First-principles data

AgAsS (Pnma, No. 62), gap: own, wavelength: 248, period: 100, width: 30, height: 150; r2SCAN, with independent particles; 248 nm refractive index (RI) of the film 1.85; imaginary refractive index k of the film at 248 nm 1.59
NiGaAlO4 (Imma, No. 74), gap: G0W0, wavelength: 248, period: 100, width: 30, height: 150; r2SCAN with the gap of VASP's G₀W₀@r2SCAN, with independent particles; 248 nm refractive index (RI) of the film 2.19; imaginary refractive index k of the film at 248 nm 0.30
La3Sb2Te (Immm), gap: HSE06, wavelength: 248, period: 100, width: 30, height: 150; PBEsol, with independent particles; 248 nm refractive index (RI) of the film 2.36; imaginary refractive index k of the film at 248 nm 2.24
Ba4Y2Fe2O11 (Pmc21, No. 26), gap: own, wavelength: 248, period: 100, width: 30, height: 150; r2SCAN+U, with independent particles; 248 nm refractive index (RI) of the film 1.93; imaginary refractive index k of the film at 248 nm 0.49